{"formula": "AlCo4Nb", "sg": "F-43m, cubic", "case": "Ge substituting for Al (Ge_{Al}), 1 in every 4 substituted", "xc": "WC", "density of states within about 0.4 eV of the Fermi energy [states/eV per atom]": 1.362, "spin polarization near the Fermi level [%]": -25.45, "net spin magnetic moment per cell [μ_B]": 7.517, "largest local spin magnetic moment μ_spin [μ_B]": 0.526}
{"formula": "CrSc2C2", "sg": "C2/m, monoclinic", "case": "Co substituting for Cr (Co_{Cr}), 1 in every 6 substituted", "xc": "HSE12s", "density of states within about 0.4 eV of the Fermi energy [states/eV per atom]": 0.427}
{"formula": "ordered La4Si0.5Ge2.5", "sg": "I-4, tetragonal", "case": "neutral N at an interstitial site (N_{i}), 28-atom supercell", "xc": "DFT (LDA)", "remark": "doubtful: the average over energy may be far from the value at the Fermi level itself, and can even change the other way", "density of states within about 0.4 eV of the Fermi energy [states/eV per atom]": 0.625}
{"formula": "ZnMnLa2N", "sg": "P4/mmm, tetragonal", "case": "neutral N vacancy (V_{N}), 30-atom supercell", "xc": "hybrid DFT (HSE06)", "density of states within about 0.4 eV of the Fermi energy [states/eV per atom]": 0.500, "net spin magnetic moment per cell [μ_B]": 0.001, "largest local spin magnetic moment μ_spin [μ_B]": 3.818}
{"formula": "Nb5Te4", "sg": "I4/m", "xc": "r2SCAN+SOC", "density of states within about 0.4 eV of the Fermi energy [states/eV per atom]": 0.609}
{"formula": "RuO2", "sg": "P42/mnm, tetragonal", "case": "Mn substituting for Ru (Mn_{Ru}), 1 in every 8 substituted", "xc": "hybrid DFT (HSE06)", "remark": "doubtful: the cells may be in different spin or electronic states, so their differences needn't come from the stated change", "density of states within about 0.4 eV of the Fermi energy [states/eV per atom]": 0.019, "net spin magnetic moment per cell [μ_B]": 1}
{"formula": "Ni3C", "sg": "R-3c", "xc": "HISS", "density of states within about 0.4 eV of the Fermi energy [states/eV per atom]": 0.324}
{"formula": "Ta3Si5C8", "sg": "Pm, monoclinic", "case": "neutral Ta vacancy (V_{Ta}) (site 2 of 3), 32-atom supercell", "xc": "DFT (LDA)", "density of states within about 0.4 eV of the Fermi energy [states/eV per atom]": 0.213}
{"formula": "PdSrSi3", "sg": "I4mm, tetragonal", "xc": "hybrid DFT (HSE06)", "density of states within about 0.4 eV of the Fermi energy [states/eV per atom]": 0.279}
{"formula": "Hf2GeAs3", "sg": "P-4m2", "case": "neutral As vacancy (5-fold site), 24-atom cell", "xc": "LAK", "density of states within about 0.4 eV of the Fermi energy [states/eV per atom]": 0.250}
{"formula": "Ga2Fe2YC", "sg": "P4/mmm, tetragonal", "xc": "MGGAC", "remark": "doubtful: a missing or small moment may come from starting with too little spin, or none", "density of states within about 0.4 eV of the Fermi energy [states/eV per atom]": 0.432}
{"formula": "Ag2BeGeTe4", "sg": "Fmm2, orthorhombic", "xc": "DFT (r2SCAN)", "density of states within about 0.4 eV of the Fermi energy [states/eV per atom]": 0.264}
{"formula": "Mg4Y5Zn", "sg": "P4/mmm", "case": "Ca substituting for Y (site 2 of 3), 10% Ca", "xc": "DFT (r2SCAN)", "density of states within about 0.4 eV of the Fermi energy [states/eV per atom]": 0.895}
{"formula": "MoNaO2", "sg": "P-1, triclinic", "case": "neutral O vacancy (V_{O}) (site 4 of 4), 32-atom supercell", "xc": "DFT (PBEsol)", "density of states within about 0.4 eV of the Fermi energy [states/eV per atom]": 0.108}
{"formula": "InGa2NAs2", "sg": "Imm2", "xc": "DFT (LDA)", "density of states within about 0.4 eV of the Fermi energy [states/eV per atom]": 0.102}
{"formula": "Ni3Rh3Nb2", "sg": "Pmmm, orthorhombic", "xc": "HSE03", "density of states within about 0.4 eV of the Fermi energy [states/eV per atom]": 0.447}
{"formula": "Pd9ZrY2", "sg": "P4/mmm, tetragonal", "case": "neutral H at an interstitial site (H_{i}), 24-atom supercell", "xc": "DFT (PBEsol)", "density of states within about 0.4 eV of the Fermi energy [states/eV per atom]": 0.283}
{"formula": "AuTi2", "sg": "I4/mmm, tetragonal", "case": "neutral H at an interstitial site (H_{i}), 27-atom supercell", "xc": "HISS", "density of states within about 0.4 eV of the Fermi energy [states/eV per atom]": 0.401}
{"formula": "Mo4ZrY", "sg": "F-43m, cubic", "case": "Nb substituting for Zr (Nb_{Zr}), 1 in every 4 substituted", "xc": "hybrid DFT (HSE06)", "density of states within about 0.4 eV of the Fermi energy [states/eV per atom]": 0.642}
{"formula": "PdPt3Ca2Si4", "sg": "C222, orthorhombic", "case": "neutral Pt vacancy (V_{Pt}) (5-fold site), 30-atom supercell", "xc": "hybrid DFT (HSE06)", "density of states within about 0.4 eV of the Fermi energy [states/eV per atom]": 0.346}
{"formula": "AuIn", "sg": "P63/mmc", "case": "Pb substituting for In, 1 in 16", "xc": "HSE03", "density of states within about 0.4 eV of the Fermi energy [states/eV per atom]": 0.345}
{"formula": "Sc2YN3", "sg": "P-3m1, trigonal", "case": "Al substituting for Sc (Al_{Sc}), 1 in every 8 substituted", "xc": "TPSS", "density of states within about 0.4 eV of the Fermi energy [states/eV per atom]": 0.031}
{"formula": "InZn2Mg5", "sg": "Fmmm, orthorhombic", "xc": "DFT (r2SCAN)", "density of states within about 0.4 eV of the Fermi energy [states/eV per atom]": 0.365}
{"formula": "AlCuRh2", "sg": "P4/mmm, tetragonal", "case": "neutral Cu antisite on the Rh site (Cu_{Rh}), 32-atom supercell", "xc": "DFT (PBEsol)", "density of states within about 0.4 eV of the Fermi energy [states/eV per atom]": 0.765}